Calculated properties

La2GaAl [Amm2]; r2SCAN; ε<sub>2</sub> at 3 eV excluding the intraband (Drude) term 7.3; ε<sub>2</sub> at 5 eV excluding the intraband (Drude) term 9.7